a CuPt-type Ga₂AsSb(112̄0) slab (film thickness 4.2 Å) was studied in PBE+D3(BJ) (remark: doubtful: it includes the strain energy of another functional's geometry), where its surface energy equals 0.55 J/m2.